An O atom (neighbours Ga at 1.81 Å (which has 5 O), Ga at 1.83 Å (3 O), Zn at 2.04 Å (5 O); 2.73 Å from the defect) at an O vacancy (charge +1; the missing O was bonded to 1 In and 2 Ga; nearest metals Ga at 1.6 Å, Ga at 2.0 Å, In at 2.5 Å, Zn at 3.4 Å and Zn at 3.5 Å) in amorphous indium gallium zinc oxide with an atomic ratio of In:Ga:Zn = 2:1:2 was studied in HSE06 on r²SCAN geometries (remark: not checked against measurements; a learned potential made the glass; the structure isn't a minimum in HSE06; it may ionize in a larger cell; this form is never the stable one in HSE06), where its ¹⁷O Fermi contact term equals -50.4 MHz, its principal ¹⁷O hyperfine coupling constant of smallest magnitude equals -40.0 MHz, its intermediate-magnitude ¹⁷O A-tensor principal component equals -40.5 MHz and its ¹⁷O hyperfine tensor eigenvalue of greatest magnitude equals -70.8 MHz. Within HSE06 on r²SCAN geometries, an O atom (neighbours Ga at 1.88 Å (which has 3 O), Ga at 1.88 Å (4 O), Zn at 2.09 Å (4 O); 2.52 Å from the defect) at an O vacancy (charge +1; the missing O was bonded to 2 Ga and 2 Zn; nearest metals Ga at 1.8 Å, Zn at 2.0 Å, Zn at 2.3 Å, Ga at 2.4 Å and Ga at 3.6 Å) in a-InGaZnO4 cooled at a rate of 3 × 10¹² K/s (remark: not checked against measurements; a learned potential made the glass; this form is never the stable one in HSE06) is found to have a ¹⁷O Fermi contact term of -45.6 MHz, a principal ¹⁷O hyperfine coupling constant of smallest magnitude of -35.5 MHz, an intermediate-magnitude ¹⁷O A-tensor principal component of -36.0 MHz and a ¹⁷O hyperfine tensor eigenvalue of greatest magnitude of -65.4 MHz. An O atom (neighbours Zn at 1.94 Å (which has 4 O), In at 2.11 Å (5 O), In at 2.17 Å (6 O), In at 2.17 Å (6 O); 2.59 Å from the defect) at interstitial H (charge 0; as H on metal; nearest metals Zn at 1.7 Å, In at 2.7 Å, In at 2.7 Å, In at 2.8 Å and In at 3.0 Å) in amorphous indium gallium zinc oxide with an atomic ratio of In:Ga:Zn = 4:1:1 was studied in DFT-r2SCAN (remark: a learned potential made the glass; this form is never the stable one in HSE06), where its ¹⁷O Fermi contact term equals -21.1 MHz, its principal ¹⁷O hyperfine coupling constant of smallest magnitude equals -10.8 MHz, its intermediate-magnitude ¹⁷O A-tensor principal component equals -11.1 MHz and its ¹⁷O hyperfine tensor eigenvalue of greatest magnitude equals -41.4 MHz. Within LAK on r²SCAN geometries, an O atom (neighbours Ga at 1.96 Å (which has 4 O), Zn at 2.00 Å (4 O), In at 2.23 Å (6 O); H at 1.94 Å; 1.94 Å from the defect) with the most spin in its sphere at interstitial H (charge 0; as H on metal; nearest metals Ga at 1.8 Å, Zn at 2.6 Å, Zn at 2.7 Å, Ga at 2.7 Å and In at 3.1 Å) in amorphous indium gallium zinc oxide with an atomic ratio of In:Ga:Zn = 5:1:6 (remark: a learned potential made the glass; this form is never the stable one in HSE06) is found to have a ¹⁷O Fermi contact term of -98.0 MHz, a principal ¹⁷O hyperfine coupling constant of smallest magnitude of -41.0 MHz, an intermediate-magnitude ¹⁷O A-tensor principal component of -43.0 MHz and a ¹⁷O hyperfine tensor eigenvalue of greatest magnitude of -211 MHz. An O atom (neighbours Ga at 1.84 Å (which has 3 O), Ga at 1.84 Å (4 O), Zn at 1.97 Å (4 O); 3.09 Å from the defect) at an O vacancy (charge +1; the missing O was bonded to 2 Ga and 2 Zn; nearest metals Ga at 1.8 Å, Zn at 1.9 Å, Ga at 2.4 Å, Zn at 2.4 Å and Ga at 3.5 Å) in amorphous indium gallium zinc oxide with an atomic ratio of In:Ga:Zn = 1:3:6 was studied in DFT-r2SCAN (remark: not checked against measurements; a learned potential made the glass; this form is never the stable one in HSE06), where its ¹⁷O Fermi contact term equals -35.3 MHz, its principal ¹⁷O hyperfine coupling constant of smallest magnitude equals -21.1 MHz, its intermediate-magnitude ¹⁷O A-tensor principal component equals -21.3 MHz and its ¹⁷O hyperfine tensor eigenvalue of greatest magnitude equals -63.5 MHz. Within LAK on r²SCAN geometries, an O atom (neighbours Zn at 1.91 Å (which has 4 O), Ga at 1.94 Å (4 O), Zn at 2.14 Å (5 O), In at 2.15 Å (6 O); 3.27 Å from the defect) at an O vacancy holding two H (charge +1; as H2; the missing O was bonded to 1 In, 1 Ga and 1 Zn; nearest metals Ga at 2.0 Å, Zn at 2.0 Å, In at 2.9 Å, Ga at 3.1 Å and Ga at 3.2 Å) in amorphous indium gallium zinc oxide with an atomic ratio of In:Ga:Zn = 1:2:1 (remark: not checked against measurements; a learned potential made the glass; this form is never the stable one in HSE06) is found to have a ¹⁷O Fermi contact term of -29.1 MHz, a principal ¹⁷O hyperfine coupling constant of smallest magnitude of -21.0 MHz, an intermediate-magnitude ¹⁷O A-tensor principal component of -21.1 MHz and a ¹⁷O hyperfine tensor eigenvalue of greatest magnitude of -45.1 MHz. Within LAK on r²SCAN geometries, an O atom (neighbours Ga at 1.88 Å (which has 4 O), Ga at 1.91 Å (4 O), In at 2.13 Å (4 O); 3.24 Å from the defect) at an O vacancy (charge +1; the missing O was bonded to 3 In and 1 Ga; nearest metals In at 1.6 Å, Ga at 2.0 Å, In at 2.5 Å, In at 2.7 Å and Zn at 3.3 Å) in amorphous In-Ga-Zn oxide (In:Ga:Zn = 3:2:1) (remark: not checked against measurements; a learned potential made the glass; it may ionize in a larger cell; this form is never the stable one in HSE06) is found to have a ¹⁷O Fermi contact term of -53.6 MHz, a principal ¹⁷O hyperfine coupling constant of smallest magnitude of -50.0 MHz, an intermediate-magnitude ¹⁷O A-tensor principal component of -50.4 MHz and a ¹⁷O hyperfine tensor eigenvalue of greatest magnitude of -60.5 MHz. Within LAK on r²SCAN geometries, an O atom (neighbours Ga at 1.84 Å (which has 3 O), Ga at 1.85 Å (4 O), Zn at 1.98 Å (4 O); 3.17 Å from the defect) at an O vacancy (charge +1; the missing O was bonded to 2 Ga and 1 Zn; nearest metals Zn at 1.8 Å, Ga at 1.8 Å, Ga at 2.3 Å, Zn at 3.5 Å and In at 3.6 Å) in amorphous In-Ga-Zn oxide (In:Ga:Zn = 1:4:1) (remark: not checked against measurements; a learned potential made the glass; this form is never the stable one in HSE06) is found to have a ¹⁷O Fermi contact term of -48.7 MHz, a principal ¹⁷O hyperfine coupling constant of smallest magnitude of -33.5 MHz, an intermediate-magnitude ¹⁷O A-tensor principal component of -33.9 MHz and a ¹⁷O hyperfine tensor eigenvalue of greatest magnitude of -78.6 MHz. Within LAK on r²SCAN geometries, an O atom (neighbours Ga at 1.82 Å (which has 4 O), Zn at 1.88 Å (4 O), Zn at 1.93 Å (4 O); 2.53 Å from the defect) at an O vacancy holding two H (charge +1; as two H on metals; the missing O was bonded to 2 Ga and 1 Zn; nearest metals Ga at 2.0 Å, Zn at 2.0 Å, Ga at 2.4 Å, Zn at 3.1 Å and Ga at 3.2 Å) in amorphous gallium-zinc oxide (1:1 Ga:Zn) (remark: a learned potential made the glass; the structure isn't a minimum in HSE06; this form is never the stable one in HSE06) is found to have a ¹⁷O Fermi contact term of -27.2 MHz, a principal ¹⁷O hyperfine coupling constant of smallest magnitude of -14.4 MHz, an intermediate-magnitude ¹⁷O A-tensor principal component of -14.9 MHz and a ¹⁷O hyperfine tensor eigenvalue of greatest magnitude of -52.4 MHz. Within LAK on r²SCAN geometries, an O atom (neighbours Ga at 1.84 Å (which has 4 O), Ga at 1.90 Å (5 O), Ga at 1.94 Å (3 O); 2.7 Å from the defect) at an O vacancy (charge +1; the missing O was bonded to 3 Ga; nearest metals Ga at 1.9 Å, Ga at 2.2 Å, Ga at 2.6 Å, Ga at 2.7 Å and Ga at 2.9 Å) in amorphous Ga2O3 (remark: not checked against measurements; a learned potential made the glass; this form is never the stable one in HSE06) is found to have a ¹⁷O Fermi contact term of -128 MHz, a principal ¹⁷O hyperfine coupling constant of smallest magnitude of -118 MHz, an intermediate-magnitude ¹⁷O A-tensor principal component of -119 MHz and a ¹⁷O hyperfine tensor eigenvalue of greatest magnitude of -148 MHz. Within HSE06 on r²SCAN geometries, an O atom (neighbours Ga at 1.84 Å (which has 5 O), Zn at 2.00 Å (5 O), In at 2.20 Å (5 O), In at 2.20 Å (6 O); 2.96 Å from the defect) at an O vacancy (charge +1; the missing O was bonded to 2 In and 2 Ga; nearest metals In at 2.0 Å, In at 2.4 Å, Ga at 2.4 Å, Ga at 2.7 Å and Zn at 3.1 Å) in amorphous In-Ga-Zn oxide (In:Ga:Zn = 2:3:1) (remark: not checked against measurements; a learned potential made the glass; it may ionize in a larger cell; this form is never the stable one in HSE06) is found to have a ¹⁷O Fermi contact term of -57.5 MHz, a principal ¹⁷O hyperfine coupling constant of smallest magnitude of -50.1 MHz, an intermediate-magnitude ¹⁷O A-tensor principal component of -50.1 MHz and a ¹⁷O hyperfine tensor eigenvalue of greatest magnitude of -72.2 MHz. Within HSE06 on r²SCAN geometries, an O atom (neighbours Ga at 1.87 Å (which has 5 O), Zn at 1.96 Å (4 O), In at 2.11 Å (5 O); H at 2.25 Å; 2.25 Å from the defect) at interstitial H (charge 0; as H on metal; nearest metals Zn at 1.9 Å, In at 2.2 Å, Ga at 2.2 Å, Ga at 3.1 Å and Ga at 3.3 Å) in amorphous indium gallium zinc oxide with an atomic ratio of In:Ga:Zn = 1:3:2 (remark: a learned potential made the glass; the structure isn't a minimum in HSE06; this form is never the stable one in HSE06) is found to have a ¹⁷O Fermi contact term of -30.0 MHz, a principal ¹⁷O hyperfine coupling constant of smallest magnitude of 0.0 MHz, an intermediate-magnitude ¹⁷O A-tensor principal component of -1.0 MHz and a ¹⁷O hyperfine tensor eigenvalue of greatest magnitude of -89.0 MHz. Within DFT-r2SCAN, an O atom (neighbours In at 2.13 Å (which has 5 O), In at 2.14 Å (6 O), In at 2.18 Å (4 O), Zn at 2.23 Å (4 O); 2.82 Å from the defect) at an O vacancy (charge +1; the missing O was bonded to 3 In and 1 Zn; nearest metals In at 2.1 Å, In at 2.5 Å, Zn at 2.6 Å, In at 2.9 Å and Zn at 3.4 Å) in amorphous indium-zinc oxide (1:1 In:Zn) (remark: not checked against measurements; a learned potential made the glass; it may ionize in a larger cell; this form is never the stable one in HSE06) is found to have a ¹⁷O Fermi contact term of -65.1 MHz, a principal ¹⁷O hyperfine coupling constant of smallest magnitude of -54.5 MHz, an intermediate-magnitude ¹⁷O A-tensor principal component of -54.6 MHz and a ¹⁷O hyperfine tensor eigenvalue of greatest magnitude of -86.2 MHz. An O atom (neighbours Zn at 1.95 Å (which has 4 O), In at 2.04 Å (5 O), In at 2.05 Å (4 O); 5.42 Å from the defect) at an O vacancy holding one H (charge 0; as H on metal; the missing O was bonded to 1 In and 2 Zn; nearest metals Zn at 1.8 Å, Zn at 2.0 Å, In at 2.1 Å, In at 3.2 Å and Zn at 3.3 Å) in amorphous indium-zinc oxide (1:2 In:Zn) was studied in HSE06 on r²SCAN geometries (remark: not checked against measurements; a learned potential made the glass; it may ionize in a larger cell; this form is never the stable one in HSE06), where its ¹⁷O Fermi contact term equals -72.6 MHz, its principal ¹⁷O hyperfine coupling constant of smallest magnitude equals -61.7 MHz, its intermediate-magnitude ¹⁷O A-tensor principal component equals -62.0 MHz and its ¹⁷O hyperfine tensor eigenvalue of greatest magnitude equals -94.2 MHz. Within HSE06 on r²SCAN geometries, an O atom (neighbours In at 2.01 Å (which has 4 O), In at 2.13 Å (6 O), In at 2.23 Å (6 O); 2.6 Å from the defect) at an O vacancy (charge +1; the missing O was bonded to 4 In; nearest metals In at 2.2 Å, In at 2.3 Å, In at 2.3 Å, In at 2.4 Å and In at 3.6 Å) in amorphous In-Ga oxide (In:Ga = 3:1) (remark: not checked against measurements; a learned potential made the glass; it may ionize in a larger cell; this form is never the stable one in HSE06) is found to have a ¹⁷O Fermi contact term of -42.8 MHz, a principal ¹⁷O hyperfine coupling constant of smallest magnitude of -35.3 MHz, an intermediate-magnitude ¹⁷O A-tensor principal component of -36.2 MHz and a ¹⁷O hyperfine tensor eigenvalue of greatest magnitude of -56.8 MHz. Within LAK on r²SCAN geometries, an O atom (neighbours Ga at 1.82 Å (which has 3 O), Zn at 1.87 Å (4 O), Zn at 1.95 Å (4 O); 3.23 Å from the defect) at an O vacancy holding one H (charge 0; as H on metal; the missing O was bonded to 1 Ga and 3 Zn; nearest metals Zn at 1.8 Å, Ga at 1.8 Å, Zn at 2.9 Å, Zn at 3.4 Å and Zn at 3.4 Å) in amorphous indium gallium zinc oxide with an atomic ratio of In:Ga:Zn = 1:1:2 (remark: not checked against measurements; a learned potential made the glass; this form is never the stable one in HSE06) is found to have a ¹⁷O Fermi contact term of -50.5 MHz, a principal ¹⁷O hyperfine coupling constant of smallest magnitude of -33.1 MHz, an intermediate-magnitude ¹⁷O A-tensor principal component of -33.9 MHz and a ¹⁷O hyperfine tensor eigenvalue of greatest magnitude of -84.6 MHz. Within HSE06 on r²SCAN geometries, an O atom (neighbours Ga at 1.82 Å (which has 3 O), Zn at 1.96 Å (5 O), Zn at 2.04 Å (4 O); 3.03 Å from the defect) at an O vacancy (charge +1; the missing O was bonded to 1 Ga and 2 Zn; nearest metals Zn at 1.4 Å, Ga at 1.8 Å, Zn at 3.0 Å, Zn at 3.3 Å and Ga at 3.4 Å) in amorphous Ga-Zn oxide (Ga:Zn = 1:2) (remark: not checked against measurements; a learned potential made the glass; this form is never the stable one in HSE06) is found to have a ¹⁷O Fermi contact term of -37.2 MHz, a principal ¹⁷O hyperfine coupling constant of smallest magnitude of -25.3 MHz, an intermediate-magnitude ¹⁷O A-tensor principal component of -25.9 MHz and a ¹⁷O hyperfine tensor eigenvalue of greatest magnitude of -60.6 MHz. Within LAK on r²SCAN geometries, an O atom (neighbours Ga at 1.86 Å (which has 4 O), Ga at 1.93 Å (4 O), In at 2.15 Å (5 O); 2.95 Å from the defect) at an O vacancy holding one H (charge 0; as H on metal; the missing O was bonded to 1 In and 2 Ga; nearest metals In at 1.6 Å, Ga at 2.0 Å, Ga at 2.7 Å, Ga at 3.5 Å and In at 3.7 Å) in amorphous indium-gallium oxide (1:1 In:Ga) (remark: not checked against measurements; a learned potential made the glass; this form is never the stable one in HSE06) is found to have a ¹⁷O Fermi contact term of -47.6 MHz, a principal ¹⁷O hyperfine coupling constant of smallest magnitude of -36.6 MHz, an intermediate-magnitude ¹⁷O A-tensor principal component of -36.7 MHz and a ¹⁷O hyperfine tensor eigenvalue of greatest magnitude of -69.5 MHz. An O atom (neighbours Ga at 1.81 Å (which has 3 O), Ga at 2.07 Å (5 O), In at 2.29 Å (6 O); 2.25 Å from the defect) at an O vacancy (charge +1; the missing O was bonded to 3 Ga; nearest metals Ga at 1.2 Å, Ga at 1.8 Å, Ga at 3.3 Å, Ga at 3.6 Å and Ga at 3.6 Å) in amorphous In-Ga oxide (In:Ga = 1:5) was studied in DFT-r2SCAN (remark: not checked against measurements; a learned potential made the glass; this form is never the stable one in HSE06), where its ¹⁷O Fermi contact term equals -37.2 MHz, its principal ¹⁷O hyperfine coupling constant of smallest magnitude equals -27.2 MHz, its intermediate-magnitude ¹⁷O A-tensor principal component equals -27.7 MHz and its ¹⁷O hyperfine tensor eigenvalue of greatest magnitude equals -56.7 MHz. Within HSE06 on r²SCAN geometries, an O atom (neighbours In at 2.15 Å (which has 5 O), In at 2.18 Å (5 O), Zn at 2.21 Å (5 O), In at 2.32 Å (5 O), In at 2.58 Å (6 O); 2.78 Å from the defect) at an O vacancy (charge +1; the missing O was bonded to 2 In and 2 Zn; nearest metals Zn at 1.7 Å, In at 2.1 Å, In at 2.2 Å, Zn at 2.9 Å and Zn at 3.4 Å) in amorphous indium gallium zinc oxide with an atomic ratio of In:Ga:Zn = 5:1:3 (remark: not checked against measurements; a learned potential made the glass; the structure isn't a minimum in HSE06; it may ionize in a larger cell; this form is never the stable one in HSE06) is found to have a ¹⁷O Fermi contact term of -52.3 MHz, a principal ¹⁷O hyperfine coupling constant of smallest magnitude of -41.5 MHz, an intermediate-magnitude ¹⁷O A-tensor principal component of -42.2 MHz and a ¹⁷O hyperfine tensor eigenvalue of greatest magnitude of -73.2 MHz. An O atom (neighbours Zn at 2.06 Å (which has 4 O), In at 2.09 Å (6 O), In at 2.12 Å (5 O); 2.38 Å from the defect) at interstitial H (charge 0; as H on metal; nearest metals Zn at 1.7 Å, Zn at 1.9 Å, Zn at 2.7 Å, In at 3.0 Å and Zn at 3.1 Å) in amorphous indium gallium zinc oxide with an atomic ratio of In:Ga:Zn = 3:1:2 was studied in DFT-r2SCAN (remark: a learned potential made the glass; the structure isn't a minimum in HSE06; this form is never the stable one in HSE06), where its ¹⁷O Fermi contact term equals -56.0 MHz, its principal ¹⁷O hyperfine coupling constant of smallest magnitude equals -34.0 MHz, its intermediate-magnitude ¹⁷O A-tensor principal component equals -35.0 MHz and its ¹⁷O hyperfine tensor eigenvalue of greatest magnitude equals -100 MHz.